| formula | system | functional | QTAIM charge of the P atom with the defect in the +7 charge state [e] |
|---|---|---|---|
| bixbyite scandium(III) oxide | P_O | DFT-r2SCAN | 3.89 |